When NaCl-type cadmium(II) telluride (+1.6% uniaxial strain along [001], other dimensions held) is calculated with r²SCAN, the electronic density of states near the Fermi level (within about 0.2 eV) is 0.417 states/eV per atom, the mean Fermi speed is 4.974 10⁵ m/s, the strain energy is 1.618 meV atom⁻¹ and the σ_uniaxial (tensile > 0) is 1.370 GPa.

We ran TASK on P2 Si1 Sn1 in I-42d (on the lattice of ZnSiP2) and found that its electronic density of states near the Fermi level (within about 0.2 eV) is 0.459 states/eV per atom.

When Nb1 Sb1 Sc2 in P4/mmm is calculated with MS-B86bl, the electronic density of states near the Fermi level (within about 0.2 eV) is 1.168 states/eV per atom and the mean Fermi speed is 2.885 10⁵ m/s.

We ran HSE on Au1 Ti3 in P4/mmm (on the lattice of Zr3Au) and found that its electronic density of states near the Fermi level (within about 0.2 eV) is 0.628 states/eV per atom and its mean Fermi speed is 2.724 10⁵ m/s.

When Ge2 Pb2 Si1 in R3m is calculated with HSE, the electronic density of states near the Fermi level (within about 0.2 eV) is 0.207 states/eV per atom.

We ran M11-L on Ag2Te2Se in C2/m and found that its electronic density of states near the Fermi level (within about 0.2 eV) is 0.605 states/eV per atom.

We ran HSE on VCr2InB4 in Pmmm and found that its electronic density of states near the Fermi level (within about 0.2 eV) is 0.263 states/eV per atom.

We ran r²SCAN on Ca5Pb4Al in P4/mmm (at 0.5 GPa) and found that its electronic density of states near the Fermi level (within about 0.2 eV) is 0.359 states/eV per atom.

We ran v2-sregTM on C40 titanium disilicide (+1.5% uniaxial strain along [1-100]) and found that its electronic density of states near the Fermi level (within about 0.2 eV) is 0.396 states/eV per atom.

We ran LDA on S4 Se2 V2 W1 in P3m1 and found that its electronic density of states near the Fermi level (within about 0.2 eV) is 0.517 states/eV per atom, its spin polarisation in the vicinity of the Fermi level is -32.89 % and its largest local spin magnetic moment μ_spin is 0.713 μB.

When Rh3 Y2 Zr2 in R-3m is calculated with r²SCAN, the electronic density of states near the Fermi level (within about 0.2 eV) is 0.539 states/eV per atom.

When CoPtPdSi3 in P4mm is calculated with AM05, the electronic density of states near the Fermi level (within about 0.2 eV) is 0.511 states/eV per atom.